Computed values

| Formula | Space group | System | Theory | Average volume per atom [Å3/atom] |
|---|---|---|---|---|
| zinc-blende MgSe | F-43m | +2.4% biaxial strain in the (111) plane | TM | 26.6 |
| SrZnSi | P63/mmc | - | HSE06 hybrid DFT | 24.1 |